Computed values

- Ni₄Pd (space group No. 71), (1 1 0) slab: r2SCAN+rVV10 work function 4.9 eV
- Mn8Ge (space group I4/mmm), (301) surface: r²SCAN work function 4.4 eV
- B20 manganese silicide, (1 0 0) slab: r²SCAN work function 4.4 eV
- Ni2Pd3 (space group I4/mmm), (100) surface: r²SCAN work function 4.9 eV
- Ti₂CuBe₃ (space group No. 194), (10-11) slab: r²SCAN work function 4.1 eV
- WMoB (space group P4/mbm), (101) surface: r²SCAN work function 4.2 eV
- FeCo₃ (space group No. 71), (1 1 4) slab: r²SCAN work function 4.9 eV
- Nb₂N₃ (space group No. 62), (1 0 0) slab: r²SCAN work function 5.4 eV
- MgTiTa₂N₄ (space group No. 51), (0 1 1) slab: r²SCAN work function 3.6 eV
- α-tungsten silicide, (1 0 3) slab: r²SCAN work function 4.5 eV [measured: WSi2 (I4/mmm): work function = 4.7 eV (300 K)]
- Pd₁₅P₂ (space group No. 148), (20-25) slab: r²SCAN work function 5.0 eV
- Zr2SbP (space group P63/mmc), (10-13) surface: r²SCAN work function 4.1 eV
- NiPd₂Zn (space group No. 225), (1 0 2) slab: r²SCAN work function 4.5 eV
- niobium diarsenide (space group No. 12), (1 0 -1) slab: r²SCAN work function 5.1 eV
- Cr₂Zn (space group No. 164), (20-21) slab: r²SCAN work function 3.7 eV
- Zr₅CSb₃ (space group No. 193), (0001) slab: r²SCAN work function 3.3 eV
- FePd6Au (space group C2/m), (001) surface: r²SCAN work function 5.0 eV
- Y₂Cu₂S₃ (space group No. 166), (0001) slab: r²SCAN work function 3.4 eV
- Ni₃Ga₂As (space group No. 62), (0 0 1) slab, non-spin-polarized: GGA-PBEsol work function 4.7 eV
- FeCo₂Zn (space group No. 225), (3 1 1) slab: r²SCAN work function 4.2 eV
- Sc₅Co₂Pd₄Sn₂Sb₃ (space group No. 119), (1 0 0) slab: r²SCAN work function 4.0 eV
- Cu₃Sn (space group No. 51), (1 0 0) slab: GGA-PBEsol work function 4.6 eV
- W₃Al (space group No. 223), (2 2 1) slab: r²SCAN work function 4.3 eV
- LiCoNi₄Ga₂ (space group No. 166), (01-15) slab: GGA-PBEsol work function 4.2 eV
- CaCoN (space group No. 131), (0 0 1) slab: GGA-PBEsol work function 1.6 eV
- PaCo₂ (space group No. 141), (1 1 2) slab: r²SCAN work function 3.9 eV
- Mn2Pt2AlSi (space group P21/m), (102) surface: r²SCAN work function 4.3 eV
- Nb₂Mn₃Be (space group No. 166), (0001) slab, non-spin-polarized: GGA-PBEsol work function 3.8 eV
- Hf₂MnIr (space group No. 225), (2 1 1) slab, non-spin-polarized: r²SCAN work function 3.6 eV
- ReMn₂AlC (space group No. 123), (1 1 0) slab: r²SCAN work function 3.6 eV
- ZrCo3 (space group R-3m), (01-18) surface: r²SCAN work function 4.3 eV
- Zr2Nb3Fe7 (space group P-3m1), (01-11) surface: GGA-PBEsol work function 3.4 eV